First-principles data

crystal, space group, method, net moment [μB/atom]
Zn2Ni4Y3, No. 38, r²SCAN+rVV10, 0.0
BiSbS3, No. 62, HSE06+D3, 0.0
GdBaO2, No. 166, DFT-r2SCAN, 0.0
SnTe5, P2/m, r²SCAN+U+rVV10, 0.0